HSE06@PBE gives the (110) surface of cubic SrF2 [Fm-3m] (8.2 Å film) an E_vac − E_VBM of 8.39 eV. When SrF2 (Fm-3m) is measured, the ionisation energy is 10.96 eV (printed as work function, counted from valence band top). DFT-PBE predicts that the (001) surface of ZrTa2C3 [Immm] (4.8 Å film) has a γ_surf of 3.82 J m⁻². DFT (r2SCAN) gives a (110)-oriented surface of Co3La2 [No. 64] (4.3 Å film) a net magnetization of 0.54 μ_B/atom. DFT-PBEsol predicts that a (100)-oriented surface of ordered Ta0.5Nb0.5N [No. 44] (8.8 Å film) has a DOS near EF (about ±0.2 eV) of 0.528 states/eV per atom. PET-MAD-S 1.6 (machine-learned potential) predicts that Ag-site Mg in 3R-InAgO2 (1 in 7) has a ΔE_sub of -2.34 eV. DFT (r2SCAN) gives a (001)-oriented surface of In2O3 [No. 15] (10.6 Å film) an E_vac − E_VBM of 6.54 eV. In the lab, In2O3 (Ia-3) shows an ionisation energy of 8.15 eV. DFT-PBEsol predicts that ordered Sc0.6In0.4N [No. 12] has an average distance d_avg from In to the 6 nearest atoms of 2.314 Å. DFT-PBEsol predicts that a (10-10)-oriented surface of wurtzite ZnSe (13.8 Å film) has an electron affinity (EA) of 4.05 eV. As measured, ZnSe (cubic, F-43m) has an electron affinity of 4.09 eV. revPBE+D3(BJ) gives a (110)-oriented surface of fcc Ag (8.5 Å film) (remark: doubtful) a DOS near EF (about ±0.2 eV) of 0.321 states/eV per atom. r²SCAN+D3(BJ) gives a sheet of HfZrS2Se2 [Cm] (2 layers) (remark: doubtful) an E_vac − E_VBM of 6.19 eV. PET-MAD-S 1.6 (machine-learned potential) gives ordered W0.5Mo0.5Te2 [No. 8] (remark: doubtful: it includes the strain energy of another functional's geometry) a ΔEf of -0.19 eV/atom. DFT (LDA) gives a (010)-oriented surface of AuBiO3 [No. 40] (13.2 Å film) a calculated lowest direct band-gap energy E_dir of 0.975 eV.